DFT results

- wurtzite gallium nitride, point defect Ru_Ga, charge -1, spin 2, about Cs symmetry, nucleus: Ga with 4 N at 1.95 Å, 5.22 Å from the atom with the most spin: HSE06 (remark: the ground state is unsure) e²qQ/h for ⁶⁹Ga -0.61 MHz, net spin within the atom's Voronoi cell 0.003 electrons, l = 0 projected spin population in the atom's PAW sphere 0.001 electrons, l = 1 component of the spin population in the atom's PAW sphere 0.002 electrons